DFT results

1. Mo3Fe3C in Fd-3m: r²SCAN number of electrons in occupied 4d states per Mo atom 5.2, mean energy of the filled molybdenum 4d states measured from the Fermi level -2.93 eV, number of electrons in occupied 3d states per Fe atom 6.7, mean energy of the filled iron 3d states measured from the Fermi level -2.79 eV, number of electrons in occupied 2p states per C atom 3.2, mean energy of the filled carbon 2p states measured from the Fermi level -5.06 eV
2. C10H6Cl3NO2S in P-1: r²SCAN+rVV10 shifted to the HSE06 gap calculated absorption threshold measured from the band-gap energy 0.04 eV, direct optical absorption onset E_onset at 10 μm⁻¹ 2.20 eV, direct absorption coefficient at 589 nm 0.00 per μm, η_max of an ideal 0.5 μm thick solar cell (direct transitions only) 15.1 %